{"formula": "monoclinic PdAgGa2 intermetallic", "sg": "C2/m, No. 12", "xc": "r2SCAN", "calculated density [g/cm³]": 8.92, "formation energy with respect to competing phases [meV atom⁻¹]": 25, "cohesive energy per atom [eV atom⁻¹]": 3.48, "total DOS at the Fermi energy [per eV per atom]": 0.21}
{"formula": "BaSrTiF6", "sg": "P4/nmm", "xc": "r2SCAN+U", "calculated density [g/cm³]": 4.33, "formation energy with respect to competing phases [meV atom⁻¹]": 163}
{"formula": "hexagonal Mg2Nb3VN6 (magnesium niobium vanadium nitride)", "sg": "P63/mcm, No. 193", "xc": "r2SCAN", "calculated density [g/cm³]": 6.41, "formation energy with respect to competing phases [meV atom⁻¹]": 45, "cohesive energy per atom [eV atom⁻¹]": 5.99, "total DOS at the Fermi energy [per eV per atom]": 0.31}
{"formula": "orthorhombic LaInSe3 (lanthanum indium selenide)", "sg": "Pnma, No. 62", "xc": "r2SCAN+rVV10", "calculated density [g/cm³]": 6.18, "formation energy with respect to competing phases [meV atom⁻¹]": 30, "expt.": "LaInSe3 (hexagonal): density 5.78 g/cm³ (directly measured density, not X-ray)"}
{"formula": "monoclinic Sn2(PO4)Cl", "sg": "P21, No. 4", "xc": "r2SCAN+rVV10", "calculated density [g/cm³]": 4.26, "formation energy with respect to competing phases [meV atom⁻¹]": 6, "cohesive energy per atom [eV atom⁻¹]": 4.78}
{"formula": "trigonal Sb2SiTe5", "sg": "P-3, No. 147", "xc": "r2SCAN+rVV10", "calculated density [g/cm³]": 5.83, "formation energy with respect to competing phases [meV atom⁻¹]": 25, "cohesive energy per atom [eV atom⁻¹]": 2.97, "total DOS at the Fermi energy [per eV per atom]": 0.28}
{"formula": "orthorhombic BaCaMgTe3 (barium calcium magnesium telluride)", "sg": "Cmcm, No. 63", "xc": "r2SCAN", "calculated density [g/cm³]": 4.62, "cohesive energy per atom [eV atom⁻¹]": 3.78}
{"formula": "rhombohedral MnTcO3 (manganese technetium oxide)", "sg": "R3c, No. 161", "xc": "r2SCAN+U", "calculated density [g/cm³]": 6.03, "formation energy with respect to competing phases [meV atom⁻¹]": 15}
{"formula": "orthorhombic MgRu5 intermetallic", "sg": "Pbcm, No. 57", "case": "spin-paired calculation", "xc": "r2SCAN", "calculated density [g/cm³]": 9.86, "cohesive energy per atom [eV atom⁻¹]": 5.50, "total DOS at the Fermi energy [per eV per atom]": 0.76}
{"formula": "rhombohedral Pt2Al3Si (platinum aluminum silicide)", "sg": "R3m, No. 160", "xc": "r2SCAN", "calculated density [g/cm³]": 8.27, "formation energy with respect to competing phases [meV atom⁻¹]": 24, "cohesive energy per atom [eV atom⁻¹]": 5.35, "total DOS at the Fermi energy [per eV per atom]": 0.37}
{"formula": "triclinic AgCu2SbO4", "sg": "P-1, No. 2", "case": "spin-paired calculation", "xc": "r2SCAN+rVV10", "calculated density [g/cm³]": 6.82, "cohesive energy per atom [eV atom⁻¹]": 4.05}
{"formula": "orthorhombic ordered Rb0.75Li0.25Ge0.5Si0.5", "sg": "Pnma, No. 62", "xc": "r2SCAN", "calculated density [g/cm³]": 3.04, "formation energy with respect to competing phases [meV atom⁻¹]": 9, "cohesive energy per atom [eV atom⁻¹]": 2.85}
{"formula": "rhombohedral GeTaN3", "sg": "R-3, No. 148", "xc": "r2SCAN", "calculated density [g/cm³]": 9.22, "formation energy with respect to competing phases [meV atom⁻¹]": 263, "cohesive energy per atom [eV atom⁻¹]": 5.73}
{"formula": "triclinic Cu2NbO3 (copper niobium oxide)", "sg": "P-1, No. 2", "xc": "r2SCAN", "calculated density [g/cm³]": 5.60, "formation energy with respect to competing phases [meV atom⁻¹]": 42, "total DOS at the Fermi energy [per eV per atom]": 0.06}
{"formula": "tetragonal ordered CuTe0.2S0.8", "sg": "I-4m2, No. 119", "xc": "r2SCAN+rVV10", "calculated density [g/cm³]": 5.20, "formation energy with respect to competing phases [meV atom⁻¹]": 18, "cohesive energy per atom [eV atom⁻¹]": 3.78, "total DOS at the Fermi energy [per eV per atom]": 0.81}
{"formula": "triclinic SmAgUO5 (samarium silver uranium oxide)", "sg": "P-1, No. 2", "xc": "r2SCAN", "calculated density [g/cm³]": 7.95, "formation energy with respect to competing phases [meV atom⁻¹]": 65}